DFT results

compound, system, method, remark, result
low-cristobalite SiO₂(101) (single-silanol coverage: 4.9 nm⁻²), "band of the O-H stretch of weakly hydrogen-bonded OH bonded to Ga and Si (one mode per cell) at the reacting site after the step O-H* + GaMe3 → O-GaMe2* + CH4, 1.6 nm² cell", PBEsol, the product may have lower forms, bond length averaged over the stretching bonds 0.991 Å
clean Si(100)-p(2×2) with buckled dimers, "band of the Hf-Cl stretch of Cl bonded to Hf (the higher in wavenumber of 2 such; one mode per cell) at the reacting site after the step HfCl4 → HfCl3* + Cl*, 1.2 nm² cell", r²SCAN+rVV10, the product may have lower forms, bond length averaged over the stretching bonds 2.298 Å; bond-parallel Cartesian force constant k∥ between the two bonded atoms 16.0 eV/Å²